* Ag₃Zn in P4/mmm: r2SCAN Drude plasma frequency 8.88 eV, root-mean-square Fermi velocity 13.6 ×10⁵ m/s, interconnect figure of merit ρλ 8.85 ×10⁻¹⁶ Ω m², lowest Drude plasma frequency 8.84 eV, ħω_p (max) 8.95 eV, ρλ product along the best axis 8.67 ×10⁻¹⁶ Ω m²
* IrPdP in P4/nmm: r2SCAN total DOS at the Fermi energy calculated with SOC 0.17 per eV per atom
* KBiVBr₆ in P3̄1c: r²SCAN+U+rVV10 shifted to the HSE06 gap long-wavelength limit of the optical refractive index n∞ 1.99, ε∞ 3.94, index of refraction at 589 nm 2.07, long-wavelength birefringence 0.068, 589 nm birefringence 0.087, V-number 15
* SbOF (antimony(III) oxyfluoride) in Pnma: r²SCAN+rVV10 O quadrupolar coupling constant CQ (absolute value) 4.60 MHz, highest-frequency O NQR line 1.30 MHz, principal EFG component Vzz at the F site -6.67 ×10²¹ V/m², EFG asymmetry (F) 0.65
* PuFeAl in C2/m: r2SCAN maximum ρλ over the transport axes 40.8 ×10⁻¹⁶ Ω m², current spin polarisation P -18 %
* Mg₄Pd₃Zn in P4/mmm: r2SCAN enthalpy of formation -0.57 eV atom⁻¹
* Rb₃ZnBr₅ in Pnma: r²SCAN+rVV10 shear modulus of elasticity 8.1 GPa, modulus of elasticity 20.8 GPa, Poisson's ratio (μ) 0.28, calculated density 3.89 g/cc, bulk modulus under hydrostatic loading 15.8 GPa, universal elastic anisotropy index 0.24 [experiment: Rb3ZnBr5 (phase not stated): density = 3.708 g/cm³ (pycnometry)]
* RbLiS in P4/nmm: r²SCAN + spin-orbit coupling VB spin splitting 0.00 meV, spin-splitting parameter α of the valence band 0.00 eV Å, magnitude of the conduction-band spin splitting 0.00 meV, spin-splitting coefficient α for conduction electrons 0.00 eV Å
* Cu2As4S3Cl2 in P21/m: r²SCAN+rVV10 elastic stiffness C46 0.3 GPa
* V₃SCl₇ in Cm: r²SCAN+U+rVV10 effective mass of electrons 21.00 m₀
* Dy3Ni6Al2 in Im-3m: r2SCAN bulk modulus 110 GPa
* MgSnAsP in I2₁2₁2₁: r²SCAN+rVV10 shear modulus of elasticity 26.7 GPa, modulus of elasticity 69.6 GPa, Poisson's ratio (μ) 0.30, calculated density 3.97 g/cc, bulk modulus under hydrostatic loading 59.3 GPa, universal elastic anisotropy index 0.81
* Li₂AuAs in Cmcm: HSE06 calculated E_gap 0.00 eV
* GaTaF₆ in Fm3̄m: r2SCAN avg. Bader charge (Ga) 0.98 e, avg. Bader charge (Ta) 3.29 e, avg. Bader charge (F) -0.71 e
* CeHg₄Pb in P6/mmm: r2SCAN avg. Bader charge (Ce) 1.51 e, avg. Bader charge (Hg) -0.40 e, avg. Bader charge (Pb) 0.11 e
* SnTe₂ (tin ditelluride) in P3̄m1: HSE06 calculated E_gap 0.00 eV